Simulation summary

Cu [Fm-3m, No. 225], gallium impurity atom on the (100) facet, unreconstructed, with the step along [011], on the vicinal (9 -1 1) surface with terraces 11.4 Å wide, one Ga per 7.6 Å of step, with Ga attached to the step as an adatom by GGA-PBEsol (remark: converged only to about 0.04 eV) -> work function change relative to the clean surface -0.06 eV